Simulation summary

Crystal; Symmetry; Functional; Result; measured
Ga2AlP2As; P-3m1; GFN1-xTB (tight binding); lowest optical phonon at the zone centre (negative if imaginary) 62.12 cm⁻¹; -
CaZrSi2O7; C2; r2SCAN; "lowest optical phonon at the zone centre (negative if imaginary) 82.77 cm⁻¹; mean electronic relative permittivity 3.171; long-wavelength refractive index (mean over directions) 1.781"; refractive index 1.736 (gittinsite, at 589 nm)
LaY2In; P4/mmm; PBEsol; lowest optical phonon at the zone centre (negative if imaginary) 76.59 cm⁻¹; -
NaLiSn2Cl6; R3; r2SCAN; "lowest optical phonon at the zone centre (negative if imaginary) 46.49 cm⁻¹; mean electronic relative permittivity 3.165; long-wavelength refractive index (mean over directions) 1.779; birefringence (extraordinary less ordinary index) -0.019"; -